When a thin film exposing the (10-10) face of GeMn₂ (ca. 14 Å thick) is calculated with BLYP, the vacuum work function is 3.8 eV.
When a thin film exposing the (001) face of AgMg₆Pt₅ (approximately 14 Å in thickness, {101}-oriented in the parent tetragonal frame, cadmium in place of the outermost magnesium) is calculated with hybrid DFT (HSE06), the calculated band-gap energy is 0.0 eV.
When InSn₃(11-20) (P-6m2) (6.6 Å thick) is calculated with DFT (PBEsol), the surface energy γ is 0.4 J m-2.
We ran DFT (r2SCAN) on Pd₄RuTi₃(110) (P4/mmm) (6.7 Å thick) and found that its vacuum work function is 4.5 eV.
We ran DFT (r2SCAN) on the (010) surface of Rh2Si (Pnma) (7.8 Å film) and found that its vacuum work function is 4.8 eV.
When C1b MnNiSb(110) (6.2 Å thick) is calculated with DFT (PBEsol), the average nearest-neighbour interatomic distance is 2.470 Å, the slab thickness between the outermost nuclei is 4.335 Å and the shortest interatomic distance is 2.389 Å.
When the (010) surface of BaSr2RhO5 (Immm) (11.9 Å film) is calculated with DFT (r2SCAN), the DOS near E_F (about ±0.2 eV) is 0.183 states/eV per atom, the degree of spin polarisation around E_F is -88.66 % and the largest on-site spin moment is 0.770 μB.
When a thin film exposing the (100) face of Ag₄Mg₂Sr (≈11-Å-thick layer, indices in the ordered crystal's lattice basis) is calculated with DFT (PBEsol), the calculated band-gap energy is 0.0 eV.